With r²SCAN, we obtain for Mg solute at the fcc Al Σ3 (111)[1-10] STGB (coherent twin) (Al-site substitution, solute areal density 2.89 nm⁻²) (remark: the solute's site lies off the boundary plane) a minimum Mg–Al separation of 2.84 angstrom and a solute-induced expansion normal to the boundary (relative to the clean boundary) of 0.07 angstrom.